crystal & case & theory & remark & BE(Ir 4f7/2) relative to the Fermi edge with single-line experimental calibration [eV] & XPS chemical shift of Ir 4f7/2 from the substrate component [eV] & initial-state contribution to the substrate-referenced iridium 4f7/2 binding-energy shift [eV] & final-state (screening) contribution to the Ir 4f7/2 binding energy shift from the substrate line [eV] \\
\hline
pristine iridium (111) substrate & surface Ir atom (bonded to 9 Ir, and to Mo of the adsorbate; 0.2 Å above the adsorbate-free surface's top heavy atom; one of 2 alike) beside the adsorbed product of the step MoCl4* → MoCl3* + Cl* (earlier: MoCl5 dissociates at its bond to Cl), at a coverage of 0.98/nm² & r2SCAN ΔSCF on r2SCAN+rVV10 geometries & its lab check passed, but had no case like this; the product may have lower forms & 60.67 & -0.14 & -0.28 & 0.14 \\